{"formula": "Y4Ta2In3C3", "sg": "C2/c", "xc": "r²SCAN", "average Bader volume of Y [Å³]": 15.4, "average Bader volume of Ta [Å³]": 16.9, "average Bader volume of In [Å³]": 30.7, "average Bader volume of C [Å³]": 16.1}
{"formula": "monoclinic Ag1 F6 Mg1 Ni1", "sg": "C2/c, No. 15", "xc": "r²SCAN+U", "magnetic moment [μ_B/atom]": 0.11}
{"formula": "cubic As1 Br1 Na6 O5", "sg": "F-43m, No. 216", "xc": "r²SCAN", "electric field gradient (EFG) V_zz at sodium nuclei [×10²¹ V/m²]": 2.50, "η of the EFG at Na": 0.29, "abs(C_Q) for Na [MHz]": 6.29, "highest NQR transition frequency for Na [MHz]": 3.19, "electric field gradient (EFG) V_zz at arsenic nuclei [×10²¹ V/m²]": 0.00, "electric field gradient (EFG) V_zz at bromine nuclei [×10²¹ V/m²]": 0.00}
{"formula": "monoclinic Ag2 Hg1 S2 Se2 Sn1", "sg": "C2, No. 5", "xc": "r²SCAN+rVV10", "C46 [GPa]": -0.9}
{"formula": "CuIn5S8", "sg": "C2", "xc": "r²SCAN", "electron DOS effective mass [m_0]": 0.19, "N_c at 300 K [per cm³]": 2.1e+18, "CB1–CB2 separation [eV]": 1.00, "m_h* [m_0]": 1.5, "effective hole mass for density of states calculations [m_0]": 3.4, "valence band effective density of states N_v at 300 K [per cm³]": 1.5e+20}
{"formula": "C2H12N2O16S3U2", "sg": "P1", "xc": "r²SCAN+rVV10", "mean atomic volume [Å³ per atom]": 10.7}
{"formula": "YAu2Si", "sg": "Cmcm", "xc": "r²SCAN", "ratio of absorption cross-section to particle volume for a small sphere suspended in water at wavelengths of 400 to 700 nm [μm²/μm³]": 12, "ratio of absorption cross-section to particle volume for a small sphere suspended in water at wavelengths of 700 to 1350 nm [μm²/μm³]": 6.2}
{"formula": "tetragonal Au1 Sn2 Sr1 Zn1", "sg": "I-4m2, No. 119", "xc": "r²SCAN", "ρ × λ (worst axis) [×10⁻¹⁶ Ω m²]": 27.4}
{"formula": "orthorhombic As4 Pd4 Sr3", "sg": "Immm, No. 71", "xc": "r²SCAN", "ΔH_f [eV atom⁻¹]": -0.97}
{"formula": "triclinic Mn7 O48 P12 Ti1", "sg": "P1, No. 1", "xc": "r²SCAN+U", "O 2p PDOS per atom integrated over occupied states": 4.9, "mean energy of the filled oxygen 2p states measured from the Fermi level [eV]": -2.95}
{"formula": "rhombohedral Ca2 S1 Te1", "sg": "R-3m, No. 166", "xc": "r²SCAN+rVV10", "ab-plane hole mass [m_0]": 0.52, "c-axis hole effective mass [m_0]": 1.2}
{"formula": "tetragonal Ge2 Pd1 Rh1 Sr1", "sg": "P4/nmm, No. 129", "xc": "r²SCAN", "bare intraband plasma frequency ħω_p [eV]": 4.45, "lowest bare plasma energy over all polarisations [eV]": 3.28, "lowest plasmon energy [eV]": 13.22, "Q_LSP (−ε′/ε″) at 633 nm": 0.42, "absorptance averaged over the solar spectrum in the opaque limit [%]": 39, "luminous transmittance T_lum for a 10 nm thin film [%]": 33}